{"formula": "Nb3V2Cr", "sg": "Cmmm", "case": "+1.2% biaxial strain in the (001) plane", "xc": "LAK", "DOS within ~0.2 eV of E_F [states/eV per atom]": 1.349}
{"formula": "GaNbO4", "sg": "I-4", "xc": "HSEsol", "calculated E_gap [eV]": 6.6}
{"formula": "tetragonal V₂Se", "sg": "P4/nmm, No. 129", "case": "on the lattice of Ta2Se", "xc": "r²SCAN+rVV10", "DOS within ~0.2 eV of E_F [states/eV per atom]": 0.872}
{"formula": "Al4P3As", "sg": "P3m1", "xc": "DFT-r2SCAN", "calculated minimum direct energy gap [eV]": 2.538}
{"formula": "rhombohedral CoIr₃Sb₄Se₄", "sg": "R3, No. 146", "xc": "DFT-PBEsol", "bulk modulus [GPa]": 141}
{"formula": "monoclinic AuInSTe", "sg": "Cc, No. 9", "xc": "r²SCAN+SOC", "remark": "doubtful", "CBM effective mass [m0]": 0.38}
{"formula": "tetragonal CaFe₂SiP", "sg": "I4mm, No. 107", "xc": "DFT-r2SCAN", "remark": "without LO-TO splitting", "top zone-centre optical mode [cm^-1]": 428}
{"formula": "hexagonal Mg₂Ga", "sg": "P6₃/mmc, No. 194", "xc": "PBEsol+D3", "formation energy per atom [eV/atom]": -0.1, "experimental value": "Mg2Ga (P-62c): formation enthalpy -35.1 kJ/mol (referred to solid Mg and solid Ga)"}
{"formula": "trigonal Cd₂ZnTe₃", "sg": "P3m1, No. 156", "xc": "DFT-r2SCAN", "atomic volume [Å³/atom]": 33}
{"formula": "NaScS2", "sg": "R3m", "xc": "PET-MAD-S 1.6 (machine-learned potential)", "remark": "without LO-TO splitting", "top zone-centre optical mode [cm^-1]": 352}
{"formula": "KRhF6", "sg": "R-3", "case": "at 20 GPa", "xc": "DFT-HSE06", "remark": "doubtful", "calculated E_gap [eV]": 1.7}
{"formula": "monoclinic Zr₂TaNbO₈F₂", "sg": "P2, No. 3", "case": "+1.5% biaxial strain in the (001) plane", "xc": "DFT-PBEsol", "calculated E_gap [eV]": 3.2}